Simulation summary

HSE06 run on ordered In0.5Al0.5P (P-4m2, #115), Ti_Al (remark: less sure for a partly filled d or f shell; this method missed its lab check) finished: transition level above valence band (+1/0) = 0.66 eV, transition level below conduction band (+1/0) = 1.61 eV, transition level above valence band (0/-1) = 1.67 eV, transition level below conduction band (0/-1) = 0.59 eV
HISS run on cubic Y2O3 (Ia-3), Ni on Y's site, on the Y site with 6 O neighbours at a mean 2.28 Å, net spin 1 μB at charge 0 and 2 μB at charge -1 (remark: this method missed its lab check) finished: transition level above valence band (0/-1) = 1.58 eV, transition level below conduction band (0/-1) = 4.84 eV
r2SCAN run on monoclinic gallia, Co_Ga, on the Ga site with 6 O neighbours at a mean 2.00 Å, net spin 1 μB at charge +1 and 0 μB at charge 0 (remark: the spin is unsure; a lower electronic state was found; this method missed its lab check) finished: transition level above valence band (+1/0) = 0.64 eV, transition level below conduction band (+1/0) = 2.38 eV
DD-RSH-CAM run on ordered ZnSe0.25S0.75 (P-43m, #215), Ga_Zn, an ordered alloy (remark: this method missed its lab check) finished: transition level above valence band (+1/-1) = 3.37 eV, transition level below conduction band (+1/-1) = 0.33 eV
HSE06 run on rhombohedral Bi2Se3 (R-3m), interstitial As (remark: a lower state may be missing; spin-orbit coupling matters here, and is left out; the guest may have taken a host atom's site; this method missed its lab check) finished: transition level above valence band (+3/+1) = 0.77 eV, transition level below conduction band (+3/+1) = 0.07 eV
HSE06 run on monoclinic arsenic(III) selenide, Ir_As, on the 4e site with 3 Se neighbours at a mean 2.43 Å (remark: a lower state may be missing; spin-orbit coupling matters here, and is left out; less sure for a partly filled d or f shell) finished: transition level above valence band (0/-2) = 1.49 eV, transition level below conduction band (0/-2) = 0.55 eV
r2SCAN run on cubic boron nitride, Fe_B, net spin 5 μB at charge 0 and 4 μB at charge -1 (remark: this method missed its lab check) finished: transition level above valence band (0/-1) = 2.85 eV, transition level below conduction band (0/-1) = 2.15 eV
DD-r²SCAN run on α-quartz SiO2 (P3221), C on Si's site next to Mg on Si's site, in its lowest form at each charge (remark: not checked against measurements) finished: transition level above valence band (0/-1) = 3.79 eV